{"compound": "PdCuSn2", "space_group": "No. 164", "system": "neutral Sn_Cu, 36-atom cell, from the pure elements", "method": "HSE06", "remark": "doubtful: it includes the strain energy of another functional's geometry", "E_f [eV]": 1.10}
{"compound": "Cu3Al", "space_group": "No. 194", "system": "neutral V_Cu, 24-atom cell", "method": "HISS", "remark": "doubtful", "density of states within about 0.4 eV of the Fermi energy [states/eV per atom]": 0.246}
{"compound": "ordered PdSe0.25S1.75", "space_group": "No. 146", "method": "PBEsol", "cell volume per atom [Å³ per atom]": 17.1}
{"compound": "NbPd14Au", "space_group": "No. 123", "system": "neutral V_Pd (site 2 of 5), 32-atom cell, from the pure elements", "method": "SevenNet-l3i5 (machine-learned potential)", "E_f [eV]": 0.65}
{"compound": "Ga5Al2Sb7", "space_group": "I-4m2", "method": "r²SCAN", "lattice parameter along the a axis [angstrom]": 4.351, "unit-cell parameter c [angstrom]": 42.92}
{"compound": "ScHfIrCu", "space_group": "No. 216", "system": "(110)-oriented surface, 9.1 Å film", "method": "vdW-DF-cx", "remark": "doubtful: it includes the strain energy of another functional's geometry", "E_surf [J/m^2]": 1.97}
{"compound": "SrCu2O3", "space_group": "No. 65", "system": "Sc_Sr, 1 in 9", "method": "PBEsol", "density of states within about 0.4 eV of the Fermi energy [states/eV per atom]": 0.316}
{"compound": "Bi3AsS3", "space_group": "No. 11", "method": "HISS", "calculated minimum direct band gap [eV]": 1.055}
{"compound": "ordered Ga0.5Al0.5Bi", "space_group": "No. 160", "system": "(11-20)-oriented surface, 11.2 Å film", "method": "LDA", "EA [eV]": 4.17}
{"compound": "ZnGePAs", "space_group": "Cc", "system": "S substituting for P, 1 in 8", "method": "PBEsol", "remark": "doubtful", "ΔE_sub [eV]": 0.20}
{"compound": "LuSbI6", "space_group": "No. 5", "system": "two-dimensional crystal, 2 layers", "method": "HISS", "calculated minimum direct band gap [eV]": 3.553}
{"compound": "Hf8Sn", "space_group": "I4/mmm", "system": "(100) surface, 9.5 Å film", "method": "PBEsol", "average nearest-neighbor distance [angstrom]": 3.010, "distance between the top and bottom atomic planes of the slab [angstrom]": 7.644, "separation of the closest pair of atoms [angstrom]": 2.952}
{"compound": "Zr2TiGa2", "space_group": "No. 127", "system": "(101)-oriented surface, 8.3 Å film", "method": "PBEsol", "density of states within about 0.2 eV of the Fermi energy [states/eV per atom]": 1.169, "spin polarization near the Fermi level [%]": -5.20, "maximum atom-resolved spin moment [Bohr magnetons]": 0.538}
{"compound": "Hf4Sb2AsP", "space_group": "P-3m1", "system": "(11-20) surface, 9.5 Å film", "method": "HISS", "calculated energy band gap [eV]": 0.00}
{"compound": "Ti2Mo2C3", "space_group": "No. 166", "system": "N_C (next to 6 Ti), 1 in 12", "method": "r²SCAN", "lattice parameter along the a axis [angstrom]": 3.006, "unit-cell parameter c [angstrom]": 29.51, "average distance from the dopant site to its 6 nearest neighbors [angstrom]": 2.145, "relative variation of the volume per atom [%]": -0.559}
{"compound": "Ta2Mo", "space_group": "No. 12", "system": "Fe_Mo, 1 in 12", "method": "vdW-DF-cx", "density of states within about 0.4 eV of the Fermi energy [states/eV per atom]": 0.812}